| crystal | case | method | remark | result |
|---|---|---|---|---|
| amorphous WO3 with an OH density of 4.1 nm⁻², as a model of native W oxide | reaction O-H* + Ru(EtCp)(dmpd) → O-Ru(EtCp)* + Hdmpd (Ru(EtCp)(dmpd) = (2,4-dimethylpentadienyl)(ethylcyclopentadienyl)ruthenium), 1.46 nm² cell, gas at 10 Pa | transition-state theory on optB88-vdW//r²SCAN+rVV10 | r2SCAN+rVV10 missed its lab check on sticking probabilities; a lower path may exist; one patch of a glass that a learned potential made; the saddle may be that of another motion | log₁₀ of the net reaction rate per surface site (s⁻¹) at 150 °C, side reactions ignored 4.1; log₁₀ of the net reaction rate per surface site (s⁻¹) at 250 °C, side reactions ignored 4.1; log₁₀ of the net reaction rate per surface site (s⁻¹) at 350 °C, side reactions ignored 4.1; log₁₀ of the net reaction rate per surface site (s⁻¹) at 450 °C, side reactions ignored 4.0 |
| a-HfO2 at 6.7 OH nm⁻² with surface-bound O-Co(C5H5)* from the CoCp2 + O-H* ligand-exchange step with cyclopentadiene elimination | reaction Co(C5H5)* + H2 → CoH(C5H5)* + H* (with that H on an atom that held the fragment), 1.19 nm² cell, gas at 10 Pa | transition-state theory on ωB97M-V//r²SCAN+rVV10 | not checked against measurements; one patch of a glass that a learned potential made; the precursor's own reaction is doubtful; the reference surface relaxed to a lower form; with estimated vibrations | log10 of the rate constant from the adsorbed state in s⁻¹ at 250 °C 1.0 |
| amorphous Al2O3 with 7.2 OH per nm² | reaction C7H18NO3Si* + H* → C7H19NO3Si at a full inhibitor layer of (3-aminopropyl)triethoxysilane (bound by APTES + H* → SiC7H18NO2* + C2H6O; 0.9 per nm²), 1.11 nm² cell | transition-state theory on HSE06-D3(BJ)//r²SCAN+rVV10 | r2SCAN+rVV10 missed its lab check on layers' densities and losses; one patch of a glass that a learned potential made; the slab has a lower form | Arrhenius activation energy for the forward reaction (250 °C) 0.73 eV; 250 °C rate constant in the forward direction, as log10(k/s⁻¹) 6.1; lg(k_rev/s⁻¹), T = 250 °C 11.4; Arrhenius activation energy for product desorption into the gas phase at 250 °C 1.96 eV; 250 °C desorption rate constant of the gaseous product, as log10(k/s⁻¹) 0.8 |
| bare Mo(110) surface | reaction [C12H28NSi]* + MoCl5 → Cl* + [C12H28NSi]MoCl4* at a full inhibitor layer of (dimethylamino)dimethyl(octyl)silane (bound by SiMe2(nOct)(NMe2) → SiC12H28N* + ½ H2; 2.6 per nm²), 1.54 nm² cell | rev-vdW-DF2//r²SCAN+rVV10 | not checked against measurements | reaction energy with the products still adsorbed, referenced to the separated reactants -1.21 eV |
| bare Ru(10-10) | reaction [C6H5N]H* + Ru(EtCp)2 → [C6H5N]Ru(EtCp)* + EtCpH (Ru(EtCp)2 = bis(ethylcyclopentadienyl)ruthenium) at a full inhibitor layer of aniline (bound by aniline → C6H6N* + ½ H2; 3.3 per nm²), 0.92 nm² cell, gas at 10 Pa | transition-state theory on rev-vdW-DF2//r²SCAN+rVV10 | not checked against measurements; a spectator ligand has slipped on or left its metal; an unconfirmed saddle; crowded by its periodic images; its electronic state is in doubt; r2SCAN+rVV10's magnetism here may be an artefact; with estimated vibrations | log10 of the rate constant from the adsorbed state in s⁻¹ at 250 °C -15.6 |
| Cl- and NH-capped β-Si3N4(0001) (6.0 and 6.0 sites/nm², respectively) | (cyclopentadienyl)tris(dimethylamido)hafnium adsorbed, 1.50 nm² cell | r²SCAN+rVV10 | not checked against measurements | molecular E_ads, negative for exothermic adsorption -0.63 eV |
| hydroxylated w-ZnO(0001) with 5.6 bridging OH nm⁻² | reaction Ru(tmm)(CO)3 → RuC7H6O3* (in which the surface's O-H bond parts; Ru(tmm)(CO)3 = tricarbonyl(trimethylenemethane)ruthenium) at a full inhibitor layer of (dimethylamino)trimethylsilane (bound by SiMe3(NMe2) + H* → SiC3H9* + C2H7N; 2.8 per nm²), less one molecule per cell,, 1.44 nm² cell | r²SCAN+rVV10 | the polar slab has an unscreened field | reacting C-O distance at the transition state 1.36 Å; reacting O-H distance at the transition state 1.29 Å |
| clean TiN(100) | reaction [C2F3O2]* + Mo(CO)6 → [C2F3O2]Mo(CO)5* + CO at a full inhibitor layer of CF3COOH (bound by CF3COOH → C2O2F3* + ½ H2; 5.6 per nm²), 1.78 nm² cell, gas at 10 Pa | transition-state theory on rev-vdW-DF2//r²SCAN+rVV10 | not checked against measurements; from a constrained structure, not a true saddle; the final products' energy is unknown; with estimated vibrations | log₁₀ of the net reaction rate per surface site (s⁻¹) at 150 °C, side reactions ignored -85.5; log₁₀ of the net reaction rate per surface site (s⁻¹) at 250 °C, side reactions ignored -69.6; log₁₀ of the net reaction rate per surface site (s⁻¹) at 350 °C, side reactions ignored -58.7 |
| wz-CoO(0001) with 5.7 bridging OH nm⁻², as a model of the native oxide on cobalt | reaction C6H11* + H2O → C6H12O + H* at a full inhibitor layer of 3-hexyne (bound by hexyne + H* → C6H11*; 2.8 per nm²), 1.40 nm² cell | r²SCAN+rVV10 | - | length of the new H-O bond in the product (shorter of two) 0.96 Å; length of the new H-O bond in the product (longer of two) 0.96 Å |
| bare W(110) | reaction HfI4 → HfI3* + I* at a full inhibitor layer of butanethiol (bound by BuSH → C4H9S* + ½ H2; 6.1 per nm²), less one molecule per cell,, 1.48 nm² cell, gas at 10 Pa | transition-state theory on optB88-vdW//r²SCAN+rVV10 | not checked against measurements; from a constrained structure, not a true saddle; the inhibitors move aside, over an unknown barrier; the reference layer relaxed to a lower form; the top may be a constrained point on the way into the layer; with estimated vibrations | Arrhenius activation energy at 250 °C, relative to the adsorbed state 2.23 eV; log10 of the rate constant from the adsorbed state in s⁻¹ at 250 °C -9.0; lg(k_rev/s⁻¹), T = 250 °C 4.4; log10 of the forward rate per site in s⁻¹ at 250 °C, ignoring the reverse reaction -16.9 |
| Si(100)-(2×1), with one H on each dimer atom, carrying the product of Mo(MeCp)(CO)2(NO) → Mo(MeCp)(CO)(NO)* + CO | reaction MoH(MeCp)(CO)(NO)* + H2 → MoH2(CO)(NO)* + MeCpH, 1.18 nm² cell, gas at 10 Pa | transition-state theory on ωB97M-V//r²SCAN+rVV10 | not checked against measurements; a lower path may exist; other bonds change too; the product can fall back, so it assumes a further step that takes 1 s | log₁₀ of the net reaction rate per surface site (s⁻¹) at 150 °C, side reactions ignored -28.0; log₁₀ of the net reaction rate per surface site (s⁻¹) at 250 °C, side reactions ignored -22.9; log₁₀ of the net reaction rate per surface site (s⁻¹) at 350 °C, side reactions ignored -18.1; log₁₀ of the net reaction rate per surface site (s⁻¹) at 450 °C, side reactions ignored -14.6 |
| distorted cubic TaN(100), bare | reaction Si(nPr)(OMe)3 → C6H15O3Si* + H* (by C-H scission, on the surface's metal atoms; Si(nPr)(OMe)3 = trimethoxy(propyl)silane), 1.54 nm² cell | r²SCAN+rVV10 | not checked against measurements; a structure isn't fully relaxed; the ideal slab's distortion is peculiar to this cell | reaction energy with the products still adsorbed, referenced to the separated reactants -3.63 eV |